Computed values

At the MACE-MPA-0 (machine-learned potential) level, AlIn3O6 (#146) shows a K_0 of 165 GPa.
Experiment gives InP (Fm-3m) a bulk modulus of 130 GPa (NaCl, high-pressure phase, extrapolated to zero pressure, ADXD). According to PET-MAD-S 1.6 (machine-learned potential), rock-salt InP (Fm-3m) has a K_0 of 78 GPa.
At the r2SCAN level, CdNiS2 (#227) shows a K_0 of 103 GPa.
According to PET-OMat-S (machine-learned potential), Li6CoMnN4 (#23) has a K_0 of 91 GPa.